ordered Hf0.5Zr0.5O2 (Pc), Ga-Sc pair (Ga_Hf–Sc_Hf), polar orthorhombic phase, Hf and Zr in alternate (001) planes, charge -1, spin 1/2, about C1 symmetry, nucleus: Sc with 7 O at 2.05 to 2.41 Å, part of the defect, 2.41 Å from the atom with the most spin by DD-PBE0 on HSE06 geometries (remark: transition-metal guests' couplings missed their lab check; this charge is never the stable one) → a_iso(⁴⁵Sc) -7.97 MHz, ⁴⁵Sc dipolar hyperfine coupling constant T (A_∥ = a_iso + 2T) 0.75 MHz
4H-SiC, Mg-Sc pair (Mg_Si–Sc_Si), 4H polytype, charge +1, spin 2, on the hexagonal site of Si and the quasi-cubic site of Si, about Cs symmetry, nucleus: Sc with 5 C at 2.09 to 2.87 Å, part of the defect, 2.16 Å from the atom with the most spin by DD-PBE0 on HSE06 geometries (remark: transition-metal guests' couplings missed their lab check; the ground state is unsure) → a_iso(⁴⁵Sc) 17.6 MHz, ⁴⁵Sc dipolar hyperfine coupling constant T (A_∥ = a_iso + 2T) 7.60 MHz
HfO2 (Pca2_1), Al-Sc pair (Al_Hf–Sc_Hf), charge -1, spin 1/2, about C1 symmetry, nucleus: Sc with 7 O at 2.04 to 2.57 Å, part of the defect, 2.57 Å from the atom with the most spin by HSE06 (remark: transition-metal guests' couplings missed their lab check; this charge is never the stable one; the electron may be partly the host's own) → a_iso(⁴⁵Sc) -4.76 MHz, ⁴⁵Sc dipolar hyperfine coupling constant T (A_∥ = a_iso + 2T) 1.26 MHz
2H-AlN, Sc-N pair (Sc_Al–N_i), charge +1, spin 1, about Cs symmetry, nucleus: Sc with 6 N at 2.02 to 2.55 Å, part of the defect, 2.14 Å from the atom with the most spin by HSE06 (remark: transition-metal guests' couplings missed their lab check) → a_iso(⁴⁵Sc) -1.48 MHz, ⁴⁵Sc dipolar hyperfine coupling constant T (A_∥ = a_iso + 2T) 2.87 MHz